DFT results

[RPBE] interstitial N at the coincidence interface of Al3Sc(111) with N-terminated wurtzite AlN(000-1), 1 solute per 1.16 nm², 4:13 surface unit cell match, twist angle 13.9°, AlN strain 3.2% and 3.2% (remark: the same calculation in r2SCAN missed its lab check; an idealized interface, with no sites tried inside the AlN; the fracture surfaces are metastable; the conductor would break within itself first; includes a transfer of charge that parted faces wouldn't have): solute-induced change in the work of separation per solute atom in the Rice-Wang model, solute on the AlN side after fracture (negative = embrittling) = 0.74 eV
[RPBE] Ru solute at a Σ17 [001](410) symmetric tilt GB in fcc Cu, areal solute density 1/0.79 nm⁻² (remark: only its sign in r2SCAN was checked against measurements): change in ideal work of separation per segregant atom, Rice-Wang thermodynamic model, segregant at its most favourable site on either fracture surface (negative if embrittling) = 0.01 eV
[RPBE] hcp-Ru STGB (11-22)[1-100] with In solute, areal solute density 1/0.95 nm⁻² (remark: only its sign in r2SCAN was checked against measurements): change in ideal work of separation per segregant atom, Rice-Wang thermodynamic model, segregant at its most favourable site on either fracture surface (negative if embrittling) = -2.04 eV
[RPBE] Cl substituting for Co at the coincidence interface of B20 CoSi(001) with bcc Ta(110), one solute atom per 1.15 nm², matched at 6:15 surface cells, rotated by 1°, Ta strained by 2.7% and -3.2% (remark: the same calculation in r2SCAN missed its lab check; an idealized interface, with no sites tried inside the Ta; the interface was relaxed in a higher electronic state; the host has moments that may be an artifact; the conductor would break within itself first): solute-induced change in the work of separation per solute atom in the Rice-Wang model, solute on the CoSi side after fracture (negative = embrittling) = -3.56 eV
[r²SCAN] C at the Σ11 (113)[1-10] symmetric tilt grain boundary in fcc Au, one solute atom per 0.71 nm² (remark: only its sign was checked against measurements): change in ideal work of separation per segregant atom, Rice-Wang thermodynamic model, segregant remaining at its as-fractured site (negative if embrittling) = -0.57 eV, segregation-induced change in ideal work of fracture per unit area, solute staying at its as-cleaved site = -0.13 J/m2
[r²SCAN] Cu substituting for Ni at the Σ5 (310)[001] symmetric tilt grain boundary in fluorite NiSi2, areal solute density 1/0.92 nm⁻² (remark: not checked against measurements; the fracture surfaces are metastable; the cut leaves faces that lie above the crystal's plain ones): change in ideal work of separation per segregant atom, Rice-Wang thermodynamic model, segregant at its most favourable site on either fracture surface (negative if embrittling) = -0.22 eV, areal change in separation energy caused by the solute, for the most favorable site on either fracture surface = -0.04 J/m2, free surface segregation energy E_seg (bulk NiSi2 substitutional reference, solute in its lowest-energy site on either fracture surface, exothermic negative) = -1.68 eV
[GGA-PBEsol] nickel at the Mo(110)//bcc Ta(110) coincidence interphase boundary, interfacial solute density of one atom per 0.63 nm², 9:8 surface cells in coincidence at 19.5°, tantalum layer strained by 1.1% and 1.1% (remark: the same calculation in r2SCAN missed its lab check; an idealized interface, with no sites tried inside the Ta; an atom of the conductor has entered the other material): Rice-Wang change in cleavage work per impurity atom (negative when embrittling), impurity left on the Mo side of the cleaved interface = -0.48 eV
[RPBE] NiSi2(111) (Si-terminated)/WC-type TaN(0001) (Ta-terminated) CSL interface with S in place of Ni, 1 solute per 0.88 nm², 7:12 surface unit cell match, twist angle 10.9°, TaN strain -1% and -1% (remark: the same calculation in r2SCAN missed its lab check; an idealized interface, with no sites tried inside the TaN; the conductor would break within itself first): solute-induced change in the work of separation per solute atom in the Rice-Wang model, solute on the NiSi2 side after fracture (negative = embrittling) = -1.05 eV
[r²SCAN] Si at the coincidence-site interface joining Rh(111) to TiN(001), 1 solute per 1.00 nm², 16:11 surface unit cell match, twist angle 4.3°, TiN strain 2.4% and -0.8% (remark: this method missed its lab check; an idealized interface, with no sites tried inside the TiN; the host has moments that may be an artifact): solute-induced change in the work of separation per solute atom in the Rice-Wang model, solute on the TiN side after fracture (negative = embrittling) = 2.39 eV, ΔW_sep (solute on the TiN fracture surface) = 0.38 J/m2
[RPBE] Li segregated at the Σ9 (114)[1-10] symmetric tilt grain boundary in bcc Mo, areal solute density 1/0.84 nm⁻² (remark: only its sign in r2SCAN was checked against measurements): change in ideal work of separation per segregant atom, Rice-Wang thermodynamic model, segregant remaining at its as-fractured site (negative if embrittling) = -1.04 eV
[GGA-PBEsol] Al impurity at a coherent Ir(111)–Ru(0001) interface, interfacial solute density of one atom per 0.77 nm², 1:1 surface cells in coincidence at 0°, ruthenium layer strained by 0.5% and 0.5% (remark: the same calculation in r2SCAN missed its lab check; an idealized interface, with no sites tried inside the Ru; the conductor would break within itself first): Rice-Wang change in cleavage work per impurity atom (negative when embrittling), impurity left on the Ru side of the cleaved interface = 0.70 eV
[RPBE] Co solute at the CSL-matched Mo(110)‖Ru(0001) interface, interfacial solute density of one atom per 1.05 nm², 15:16 surface cells in coincidence at 24.7°, ruthenium layer strained by 3% and 0.9% (remark: the same calculation in r2SCAN missed its lab check; an idealized interface, with no sites tried inside the Ru): Rice-Wang change in cleavage work per impurity atom (negative when embrittling), impurity left on the Ru side of the cleaved interface = 0.61 eV
[r2SCAN+rVV10] interstitial N at the coincidence interface of Si-terminated CoSi2(111) with two sheets of graphene, 1 solute per 1.10 nm², 3:7 surface-cell coincidence, twist 10.9°, graphene strain 0.1% and 0.1% (remark: the same calculation in r2SCAN missed its lab check; an idealized interface, with no sites tried inside the graphene): solute-induced change in the work of separation per solute atom in the Rice-Wang model, solute on the CoSi2 side after fracture (negative = embrittling) = -0.02 eV
[GGA-PBEsol] Pt segregant at the Ta-terminated Cu(111)/WC-type TaN(0001) coincidence interface, 1 solute per 0.66 nm², 4:3 surface unit cell match, twist angle 30°, TaN strain -0.6% and -0.6% (remark: the same calculation in r2SCAN missed its lab check; an idealized interface, with no sites tried inside the TaN; the conductor would break within itself first): solute-induced change in the work of separation per solute atom in the Rice-Wang model, solute on the TaN side after fracture (negative = embrittling) = -0.34 eV
[r²SCAN] interstitial H at the metastable form of the coincidence interface of IrAl(110) with O-terminated α-quartz SiO2(0001), one solute atom per 1.27 nm², matched at 10:6 surface cells, rotated by 0°, SiO2 strained by 1.4% and -0.6% (remark: this method missed its lab check; an idealized interface, with no sites tried inside the SiO2; the partner has distorted; the clean interface may be only metastable; the host has moments that may be an artifact; the fracture surfaces are metastable; the conductor would break within itself first; the bare oxygen-rich face may have a lower form): solute-induced change in the work of separation per solute atom in the Rice-Wang model, solute on the IrAl side after fracture (negative = embrittling) = -0.14 eV, ΔW_sep (solute on the IrAl fracture surface) = -0.02 J/m2
[rev-vdW-DF2] P-for-Mo substitution at the commensurate interface of tetragonal MoSi2(110) with two-layer graphene, 1 solute per 0.71 nm², 4:13 surface-cell coincidence, twist 13.9°, graphene strain 2.1% and 1.8% (remark: the same calculation in r2SCAN missed its lab check; an idealized interface, with no sites tried inside the graphene): solute-induced change in the work of separation per solute atom in the Rice-Wang model, solute on the MoSi2 side after fracture (negative = embrittling) = -0.16 eV